According to r2SCAN+rVV10//rev-vdW-DF2, the reaction CH3* → CH2* + H* on Si-terminated TiSi(210) (axes b < c < a) (remark: not checked against measurements) has a ΔE<sub>rxn</sub> (species adsorbed separately) of 0.00 eV.

At the RPBE//r2SCAN+rVV10 level, the reaction TiCl3* → TiCl2* + Cl* (further dissociation; following TiCl4 → TiCl3* + Cl*; the grafted Ti is bonded to three Ru of the surface) on bare Ru(0001) facet (1.01 nm² cell) (remark: not checked against measurements) shows an E<sub>rxn</sub> of -0.10 eV and a ΔE<sub>r</sub> to the product at the lowest-energy site found of -0.21 eV.

At the RPBE//rev-vdW-DF2 level, the reaction SiF2I* → SiF2* + I* on Si-terminated NbSi2(10-12) (remark: not checked against measurements) shows a ΔE<sub>rxn</sub> (species adsorbed separately) of -0.40 eV.

According to r2SCAN+rVV10//rev-vdW-DF2, CHC(O)O* → CO<sub>2</sub>* + CH* on Ir(111) (remark: not checked against measurements) has a ΔE<sub>rxn</sub> (species adsorbed separately) of -0.68 eV.

At the optB88-vdW//rev-vdW-DF2 level, the dissociation of adsorbed HCO into adsorbed CH and O on Co/Si-terminated CoSi(100) at a preadsorbed Si coverage of 13.7 nm⁻² (1.17 nm² cell) (remark: not checked against measurements; the surface itself rearranges) shows a ΔE<sub>rxn</sub> (species adsorbed separately) of -1.28 eV.

At the RPBE//rev-vdW-DF2 level, MoOI<sub>3</sub>* → MoOI<sub>2</sub>* + I* on Mo(110) precovered with 14.3 Si/nm² (1.12 nm² cell) (remark: this method puts whole depositions too far uphill; the surface itself rearranges) shows a ΔE<sub>rxn</sub> (species adsorbed separately) of 0.24 eV.

According to RPBE//rev-vdW-DF2, the reaction H2* → 2 H* on Rh(111) precovered with 13.9 H per nm² (1.01 nm² cell) (remark: not checked against measurements) has a ΔE<sub>rxn</sub> (species adsorbed separately) of -0.71 eV.

At the ωB97M-V//r2SCAN+rVV10 level, the reaction O-H* + GaCl3 → O-GaCl2* + HCl at a full inhibitor layer of (dimethylamino)trimethylsilane (bound by SiMe3(NMe2) + H* → SiC3H9* + C2H7N; 2.7 per nm²), less one molecule per cell, on amorphous Al<sub>2</sub>O<sub>3</sub> surface with an OH density of 7.2 nm⁻² (1.11 nm² cell) (remark: not checked against measurements; one patch of a glass that a learned potential made; the slab has a lower form) shows a reaction energy between isolated reactants and isolated products of -1.32 eV.